DFT results

- HfCl4 on unpassivated, bare Nb(110), adsorbed without dissociation, 0.81/nm²: vdW-DF2 (remark: partly dissociated, with a bond stretched by over 18%; at best metastable, as a reacted form is lower in r2SCAN+rVV10) shortest Hf-Nb bond length between adsorbate and surface 2.88 Å
- 4H-SiC (No. 186), Bi substituting for Si, 4H, Si(h) site, q = +1: DFT (r2SCAN) shortest Bi–C distance around Bi (×4) 2.15 Å, Bi–C bond-stretching force constant (4 nearest C neighbours) 13.1 eV/Å²
- bare Mo(110), reaction F* + BF2* → BF3 (ligand's removal by a reducing agent's fragment; following BF3 → BF2* + F*; the grafted B is bonded to two Mo of the surface), 1.12 nm² cell: r²SCAN+rVV10 R(B-F) in the transition-state geometry, new bond 1.84 Å, R(B-Mo) in the transition-state geometry, shorter of the two bonds broken 2.46 Å, TS bond length of the longer of the two B–Mo bonds that are cleaved 2.59 Å, length of the shortest of 4 scissile F–Mo bonds in the TS geometry 2.17 Å, TS bond length r(F–Mo), longest of 4 bonds broken in the reaction 3.31 Å, lower bound on the size of the imaginary frequency along the reaction coordinate at the TS 288 cm⁻¹
- the first transition state in the aqueous cleavage of the Si-H bond of Si(OSiH3)3-H (a cluster model of silicon's native oxide) by F⁻, 3 further explicit waters, etchant at 1 mol/L, associative path; at this point: Si-F forms: ωB97M-V/SMD//B3LYP-D4 Wiberg bond index of the Si–H bond to the leaving group 0.83, IAO charge on the central Si atom 1.65 e, IAO partial charge of the leaving hydrogen atom -0.22 e, Wiberg index of the developing Si···F bond 0.21
- carbon-depositing step CHC* → CH* + C* on the (211) face of rhodium: rev-vdW-DF2 (remark: not checked against measurements) ΔE_rxn (species adsorbed separately) -0.02 eV
- ZrI2 (Pmn21): r²SCAN+rVV10//rev-vdW-DF2 (remark: not checked against measurements) harmonic ΔG of formation from Zr(s) + I2(g) at 200 °C and 1 bar I2 -1.022 eV per atom, harmonic ΔG of formation from Zr(s) + I2(g) at 300 °C and 1 bar I2 -0.964 eV per atom, harmonic ΔG of formation from Zr(s) + I2(g) at 400 °C and 1 bar I2 -0.906 eV per atom
- Co on the Al site at the Σ3 (111)[1-10] symmetric tilt grain boundary of CsCl-type NiAl, areal solute density 3.52 atoms/nm²: LDA + Landauer transport (remark: the same calculation in r2SCAN missed its lab check on pure metals' clean boundaries; what a magnetic solute adds depends strongly on the functional; may not be converged) solute-induced increase in specific grain boundary resistance 0.509 fΩ m², resistance–area product (RA) 1.19 fΩ m², mean probability of electron backscattering at the interface 56.3 %, Landauer–Büttiker conductance per unit area 0.4744 ×10¹⁵ S/m²
- dissociation of gaseous Rh(C2H4)(CO) into Rh(CO) and C2H4: CCSD(T)//ωB97X-D3(BJ) (remark: not checked against measurements) bond strength (BDE, 0 K) 1.35 eV